Simulation summary

- [Cu(C2H7NO)(H2O)4]2+ (solvent: water), octahedral, doublet, ligand bound by 1 alcohol OH and 1 amine N, protonated at coordinated alcohol O; ligand, in any protonation state: ethanolamine: B3LYP-D4/C-PCM with 12 explicit outer waters mean copper–amine nitrogen bond length 2.009 Å, mean bond length from Cu to the ligand's alcohol OH 2.110 Å, mean copper–oxygen distance for inner-sphere water ligands 2.219 Å, number of solute–outer water hydrogen bonds with the solute as donor 10, n_HB accepted from outer-shell waters 4
- aqueous cleavage of the Ge-Si bond of GeH2-Si on an edge of a ten-atom cage cut from silicon and capped with H, as on a (100) face, with Si elsewhere (a cluster model of SiGe) by HF, with 3 extra water molecules treated explicitly, 1 mol L⁻¹ etchant, direct pathway involving no adduct: LC-ωPBE-D3(BJ)/SMD//B3LYP-D4 (remark: this method missed its lab check; ωB97M-V's barriers for Ge and SiGe are far above those from measured etch rates) Gibbs free energy of activation ΔG‡ at 25 °C for the greatest climb from the reactants or any previously reached minimum 185.0 kJ mol⁻¹, log10 of the Eyring rate constant per bond (s⁻¹) at 25 °C and 1 M etchant -19.6